{"compound": "Mg_In with added H near the a-HfO₂/a-In₂O₃ interface", "system": "3.0 Å deep in a-In₂O₃, measured from interface 1", "method": "TASK", "remark": "one site in one model; a metastable level in HSE06; the glass itself may hold the carrier; its depth differs with its charge; the same calculation in HSE06 missed its lab check", "(+2/+1) charge transition level above the VBM of amorphous In₂O₃ [eV]": 0.21}